{"formula": "Na2 Nb1 O6 Ta1", "sg": "R3", "case": "+1.5% biaxial strain in the (0001) plane, other dimensions held", "xc": "PET-OMat-S (machine-learned potential)", "E_strained − E_unstrained [meV per atom]": 5.309, "average in-plane stress (tensile positive) [GPa]": 4.079}
{"formula": "Ge1 Sn5", "sg": "Cm", "case": "+2.4% biaxial strain in the (010) plane", "xc": "PET-MAD-S 1.6 (machine-learned potential)", "E_strained − E_unstrained [meV per atom]": 7.463, "average in-plane stress (tensile positive) [GPa]": 1.500}
{"formula": "MgZnO2", "sg": "P4/mmm", "case": "-0.75% biaxial strain in the (100) plane", "xc": "DFT (PBE)", "E_strained − E_unstrained [meV per atom]": 1.274, "average in-plane stress (tensile positive) [GPa]": -2.496}
{"formula": "Au1 I1 Te2", "sg": "Pmma", "case": "+1.5% shear strain between [010] and [100]", "xc": "PET-OMAD-S (machine-learned potential)", "E_strained − E_unstrained [meV per atom]": 0.236, "stress in shear [GPa]": 0.140}
{"formula": "C1 N1 Nb1 Ta1", "sg": "Cm", "case": "-1.2% uniaxial strain along [100]", "xc": "PET-MAD-S 1.6 (machine-learned potential)", "E_strained − E_unstrained [meV per atom]": 1.856, "σ (uniaxial, tension positive) [GPa]": -4.465}
{"formula": "Mo1 S1 Se1", "sg": "P-3m1", "case": "-4.5% biaxial strain in the (0001) plane, other dimensions held", "xc": "MACE-MPA-0+D3(BJ) (machine-learned potential)", "E_strained − E_unstrained [meV per atom]": 80.56, "average in-plane stress (tensile positive) [GPa]": -16.79}
{"formula": "wurtzite CdS", "case": "-2.4% uniaxial strain along [11-20], other dimensions held", "xc": "Stillinger-Weber (force field)", "E_strained − E_unstrained [meV per atom]": 5.518, "σ (uniaxial, tension positive) [GPa]": -3.078}
{"formula": "HP3-SiS2", "case": "-4.5% uniaxial strain along [100]", "xc": "SevenNet-l3i5 (machine-learned potential)", "E_strained − E_unstrained [meV per atom]": 5.102, "σ (uniaxial, tension positive) [GPa]": -1.506}